Simulation summary

La2Zn2Ga (C2/m) by r2SCAN (remark: metallic, and in good metals electrons carry most of the heat) → bulk over shear modulus 2.07, longitudinal sound speed 3.64 km/s, transverse sound speed 1.98 km/s, mean sound speed 2.20 km/s, Debye temperature 226 K, minimum lattice thermal conductivity 0.50 W/(m K)
Ca5Mg3 (Cmmm) by r2SCAN (remark: metallic, and in good metals electrons carry most of the heat) → bulk over shear modulus 1.92, longitudinal sound speed 4.83 km/s, transverse sound speed 2.68 km/s, mean sound speed 2.98 km/s, Debye temperature 274 K, minimum lattice thermal conductivity 0.54 W/(m K)
La2Ag2O2SeS (P4mm) by r2SCAN → bulk over shear modulus 2.07, longitudinal sound speed 4.31 km/s, transverse sound speed 2.33 km/s, mean sound speed 2.61 km/s, Debye temperature 288 K, minimum lattice thermal conductivity 0.69 W/(m K)
Mg4CrRh5 (P4/mmm) by r2SCAN (remark: metallic, and in good metals electrons carry most of the heat) → bulk over shear modulus 1.99, longitudinal sound speed 5.51 km/s, transverse sound speed 3.02 km/s, mean sound speed 3.37 km/s, Debye temperature 411 K, minimum lattice thermal conductivity 1.1 W/(m K)